First-principles data

formula; symmetry; system; functional; remark; result
(0001)-oriented wurtzite GaN between short-circuited niobium-terminated NbN(111) electrodes; -; 8 cation planes thick, rock-salt NbN strained to fit the film, single domain; r²SCAN+rVV10; not checked against measurements; "algebraically smaller principal strain of the electrode made commensurate with the film (compression negative) 2.2 %; maximum principal strain of the electrode matched to the film (tensile positive) 2.2 %"
bare TiSi2(001) in the C54 phase; -; "reaction Hf(NMe2)4 → C8H23HfN4* + H* (by C-H scission; Hf(NMe2)4 = tetrakis(dimethylamido)hafnium) at a full inhibitor layer of butanal (bound by butanal → C4H7O* + H*; 3.8 per nm²), less one molecule per cell,, 1.57 nm² cell"; optB88-vdW//r²SCAN+rVV10; "not checked against measurements; the inhibitors move aside, over an unknown barrier; the slab has a lower form"; "TS energy relative to separated reactants -0.05 eV; activation barrier from the adsorbed state 1.25 eV; ΔETS, inhibited minus uninhibited surface, each at its best site 2.25 eV"
gas-phase dissociation AlH2(nPr)⁺ → AlH(nPr) + H⁺; -; -; ωB97M-V//ωB97X-D3(BJ); not checked against measurements; dissociation energy at 0 K 8.39 eV
amorphous In-Ga oxide (In:Ga = 1:2); -; "Ga atom (bonded to 5 O; 2.70 Å from the defect) at interstitial H (charge -1; as a hydroxyl; nearest metals Ga at 2.3 Å, Ga at 2.6 Å, Ga at 2.7 Å, In at 2.8 Å and Ga at 3.1 Å)"; HSE06 on r²SCAN geometries; "such values missed their lab check; a learned potential made the glass; metals trap two of the electrons, and in HSE06 such forms are almost never as stable as charge +1; includes a lasting rearrangement of the glass"; C_Q(⁷¹Ga) -16.9 MHz
gaseous FeF; -; name: iron monofluoride; B2GP-PLYP-D3(BJ)//ωB97X-D3(BJ); not checked against measurements; anion VDE 1.35 eV
TiSi(011) surface; Pnma; outer planes as cut: Ti2/Ti2/Si2/Si2 at depths of 0.0/0.7/1.5/2.1 Å, axes: 6.5 × 3.6 × 5.0 Å; rev-vdW-DF2; not checked against measurements; E_vac − EF 3.94 eV
TaN/NiSi(010) interface with a thin melt-quenched TaN layer on MnP-type NiSi; -; layer of 44 atoms per nm², mean of 2 samples, 114 Å² surface cell; DFT (r2SCAN); a learned potential made the layer; "mean Ni-N bond length at the interface with the substrate, added-atom bonds only 2.04 angstrom; mean Ni-Ta bond length at the interface with the substrate, added-atom bonds only 2.82 angstrom; mean Si-N bond length at the interface with the substrate, added-atom bonds only 1.79 angstrom; mean Si-Ta bond length at the interface with the substrate, added-atom bonds only 2.75 angstrom"
a 6-atom Sn cluster on hydroxylated α-Al2O3(0001), with 15.3 bridging OH per nm²; -; lowest form found, unreacted with the surface; DFT (PBEsol); the same calculation in r2SCAN+rVV10 missed its lab check; "average adatom–adatom binding energy per atom of the cluster, isolated-adatom reference (positive = attractive) 1.76 eV; E_4 + E_2 − EN (adsorbed clusters, N the total number of atoms) 2.53 eV; E_3 + E_3 − EN (adsorbed clusters, N the total number of atoms) 4.18 eV"
surface reaction C2H5_ads → CH3_ads + CH2_ads over Rh(111); -; -; harmonic transition-state theory on optB88-vdW//rev-vdW-DF2; the same calculation in rev-vdW-DF2 missed its lab check on barriers; "log10(kf/s⁻¹) at 200 °C 1.8; log10(kf/s⁻¹) at 300 °C 3.8; log10(kf/s⁻¹) at 400 °C 5.1; base-10 logarithm of the per-site reverse rate constant in s⁻¹ at 300 °C and unit coverages 5.2"
β-Si3N4(0001) termination carrying 6.0 NH2 + 6.0 NH per nm²; -; "N atom (in C4H14N3Zr; bonded to 2 H and Zr; accepting an H bond from N) of the adsorbed product of the step N-Zr(NMe2)3* + NH3 → N-Zr(NH2)(NMe2)2* + HNMe2 (earlier: Zr(NMe2)4 binds at N-H and loses NMe2 as HNMe2), coverage 0.67 per nm²"; r²SCAN+rVV10; the product may have lower forms; "length of the N–H bond 1.01 angstrom; length of the N–Zr bond 2.14 angstrom; H···A contact length of the accepted hydrogen bond (D = N) 2.07 angstrom; perpendicular height above the outermost heavy atom of the adsorbate-free substrate 2.1 angstrom"
Mo(110) whose terrace holds 8.0 F atoms per nm²; -; etch step *MoF3 + *F → MoF4(g) (the Mo is an adatom, and takes F from the terrace), 1.12 nm² cell; r²SCAN+rVV10; not checked against measurements; "ΔE‡ 0.34 eV; reverse activation barrier relative to the adsorbed products 0.58 eV"
amorphous Al2O3 on amorphous InGaZn4O7; -; "Al atom (bonded to 5 O at 1.82 to 1.97 Å; 2.6 Å from the defect's centre; 1.9 Å into the amorphous Al2O3 from the interface) at interstitial H (charge +1; 1.1 Å into the amorphous Al2O3 from the interface) in a stack"; r²SCAN ΔSCF on HSE06 geometries; "atoms' shifts narrowly missed their lab check; one small model of the interface; the frozen core made Al's shifts 12% off in test molecules"; ΔEB(Al 2p) relative to the same atom in the defect-free system 0.85 eV
a-InGaZnO4 (low density, 5.24 g/cc); -; "O atom (bonded to 1 Ga and 3 Zn; to 1 Ga and 2 Zn without the defect; 2.58 Å from the defect) at interstitial H (charge -1; as H on metal; nearest metals Zn at 1.6 Å, Zn at 1.7 Å, Ga at 2.7 Å, Zn at 3.1 Å and In at 3.1 Å)"; LAK on r²SCAN geometries; "such values missed their lab check; a learned potential made the glass; usually not the lowest form at this charge; the sign means little, as η is near 1"; oxygen-17 quadrupolar coupling C_Q -2.31 MHz
(NH2 + H)/AlN(10-10) at full coverage (one NH2 atop each surface Al, one H atop each surface N); -; band of the N-H stretch of weakly hydrogen-bonded NH bonded to three Al (one mode per cell) at the reacting site after the step N-H* + SiMe3(NMe2) → N-SiMe3* + HNMe2, 0.9 nm² cell; rev-vdW-DF2; the product may have lower forms; vibrational frequency in the harmonic approximation 3274 1/cm
Ru2Si; Pnma; V_Ru; RPBE + transition-state theory with r²SCAN vibrations; the same calculation in r2SCAN missed its lab check on diffusion in compounds; log10 of the defect diffusion coefficient along the a axis in cm²/s at 300 °C -16.2
gas-phase dissociative electron attachment e⁻ + ZnEt(OH) → Zn(OH)⁻ + C2H5; -; -; r²SCAN-D4//ωB97X-D3(BJ); not checked against measurements; thermochemical onset at 0 K 1.28 eV